{"formula": "monoclinic HfO2", "sg": "P21/c", "case": "La on Hf's site next to interstitial Cu, charge +2, atom: Hf with 7 O at 2.04 to 2.21 Å and 1 Cu at 2.58 Å, 2.6 Å from the defect", "xc": "DFT-r2SCAN", "Bader charge of Hf (ground state) [e]": 2.61, "change in the Bader charge of Hf (from the perfect crystal) [e]": -0.05}